Compound	Space group	Case	experiment	Functional	Result
LiNbCoAl	F-43m, no. 216	-2.4% uniaxial strain along [110], other dimensions held	-	r²SCAN	energy at which optical absorption first reaches 10 per micrometre 1.430 eV; reflectance (589 nm) 66.76 %; 589 nm refractive index 7.181; extinction coefficient at 589 nm 4.414; 193 nm refractive index 1.862; extinction coefficient at 193 nm 1.849
BaNb2O6	Pmma	-	-	HSE06	energy at which optical absorption first reaches 10 per micrometre 4.174 eV; reflectance (589 nm) 15.12 %; 589 nm refractive index 2.272; extinction coefficient at 589 nm 0.000; 193 nm refractive index 2.266; extinction coefficient at 193 nm 1.567
Pb2MgSn3S6	C2/m, no. 12	-	-	HSE06	energy at which optical absorption first reaches 10 per micrometre 1.679 eV; reflectance (589 nm) 45.88 %; 589 nm refractive index 4.964; extinction coefficient at 589 nm 1.057; 193 nm refractive index 1.113; extinction coefficient at 193 nm 1.970
BaAgAlF6	P312, no. 149	-	-	mTASK	energy at which optical absorption first reaches 10 per micrometre 9.293 eV; reflectance (589 nm) 2.297 %; 589 nm refractive index 1.357; extinction coefficient at 589 nm 0.000; 193 nm refractive index 1.419; extinction coefficient at 193 nm 0.005
Rb3IrH6	Fm-3m, no. 225	at 3 GPa	-	HSE06	energy at which optical absorption first reaches 10 per micrometre 5.866 eV; reflectance (589 nm) 9.169 %; 589 nm refractive index 1.869; extinction coefficient at 589 nm 0.000; 193 nm refractive index 3.038; extinction coefficient at 193 nm 0.953
Zn2Hg2SSe3	P-421m, no. 113	-	-	PBEsol	energy at which optical absorption first reaches 10 per micrometre 1.552 eV; reflectance (589 nm) 29.80 %; extinction coefficient at 589 nm 0.881; 193 nm refractive index 1.980; extinction coefficient at 193 nm 1.817
ZrTeF2	Pmmn	on the lattice of ThTeF2	-	HSE06	energy at which optical absorption first reaches 10 per micrometre 1.732 eV; reflectance (589 nm) 41.86 %; 589 nm refractive index 4.120; extinction coefficient at 589 nm 1.460; 193 nm refractive index 1.597; extinction coefficient at 193 nm 0.674
Ba2CuInO3S	P4/nmm	+3% shear strain between [110] and [001]	-	HSE06	energy at which optical absorption first reaches 10 per micrometre 3.651 eV; reflectance (589 nm) 16.49 %; 589 nm refractive index 2.362; extinction coefficient at 589 nm 0.100; 193 nm refractive index 2.469; extinction coefficient at 193 nm 0.781
CdZnPbO4	P2/m, no. 10	-	-	r²SCAN	energy at which optical absorption first reaches 10 per micrometre 2.341 eV; reflectance (589 nm) 18.82 %; 589 nm refractive index 2.463; extinction coefficient at 589 nm 0.378; 193 nm refractive index 2.079; extinction coefficient at 193 nm 0.923
CO2	R-3m, no. 166	at 1 GPa	CO2 (solid, Pa-3) at ambient pressure: refractive index = 1.41 (at 589 nm)	mTASK	energy at which optical absorption first reaches 10 per micrometre 10.21 eV; reflectance (589 nm) 3.215 %; 589 nm refractive index 1.437; extinction coefficient at 589 nm 0.000; 193 nm refractive index 1.544; extinction coefficient at 193 nm 0.000
tetragonal WO3	P4/ncc, no. 130	+1.5% uniaxial strain along [001], other dimensions held	unstrained WO3 (P21/c): refractive index = 2.5 (single crystal, 298 K, mean of principal indices, modified Chaulnes method)	TPSSh	energy at which optical absorption first reaches 10 per micrometre 2.648 eV; 589 nm refractive index 2.811; 193 nm refractive index 1.329; extinction coefficient at 193 nm 1.598
beta-MoSi2	P6222	-	MoSi2 (C11b, I4/mmm): refractive index = 4.744 (single crystal, at 619.9 nm, in the basal plane, ellipsometry)	HSE06	energy at which optical absorption first reaches 10 per micrometre 1.685 eV; reflectance (589 nm) 50.90 %; 589 nm refractive index 5.691; 193 nm refractive index 3.241; extinction coefficient at 193 nm 3.461